{"compound": "anatase-type TiO2 with Ti-site co-doping by 1 Ca and 2 Ta per 16 formula units", "system": "lowest arrangement found, stress-free, space group P1, the ideal anatase cell's axes a ≤ b", "method": "DFT (PBEsol)", "remark": "not checked against measurements; includes local shifts around the defects", "average polar displacement of Ti along a [Å]": 0.002, "average b-axis polar displacement of titanium atoms [Å]": 0.008, "avg. Ti polar shift ∥ c [Å]": 0.015}